Simulation summary

HfZrTiGeO8 in P222
functional: DFT-PBEsol
remark: doubtful
average electron effective mass: 2.38 m_e

Li2PdH4 in I4/mmm
functional: SCAN
average electron effective mass: 0.36 m_e

Sn2BiSb3Te8 in Cm, sheet, 2 layers
functional: rev-vdW-DF2
average electron effective mass: 0.10 m_e

Bi2Te3 in R-3m, 2D slab, layer count 2
functional: PBE+D3
average electron effective mass: 0.08 m_e

Pt2GeCO2 in Pc
functional: DFT-PBE
average electron effective mass: 0.41 m_e

Mg3Zn2CdS3Se3 in P31m
functional: DFT-PBE
average electron effective mass: 0.16 m_e

Hf2SiGe3N8 in Cm
functional: DFT-PBE
average electron effective mass: 0.18 m_e

ordered Ta1.5Nb0.5O5 in Pm
functional: DFT-PBE
remark: doubtful
average electron effective mass: 1.42 m_e